Calculated properties

triclinic C10H12Cl2CuN4O2 in No. 2 by r2SCAN+rVV10 => nearest-neighbour bond length d(C–H) 1.08 angstrom, nearest-neighbour bond length d(C–N) 1.32 angstrom, nearest-neighbour bond length d(C–O) 1.33 angstrom, nearest-neighbour bond length d(Cu–N) 2.00 angstrom, nearest-neighbour bond length d(Cu–Cl) 2.28 angstrom
CdV2O6 in C2/m by DFT-HSE06 => theoretical Eg (direct) 4.15 eV, theoretical band gap in the presence of spin-orbit coupling 4.14 eV
monoclinic CePaV2O8 in No. 5 by r2SCAN+U => TC 63 K, T_ord (mean field) 86 K, Curie–Weiss θ 77 K, magnon energy bandwidth 53 meV, spin-wave stiffness constant D 95 meV Å², exchange stiffness constant 0.80 pJ/m
Ti2MoZn in P4/mmm by DFT-r2SCAN => ρ × λ (worst axis) 11.7 ×10⁻¹⁶ Ω m²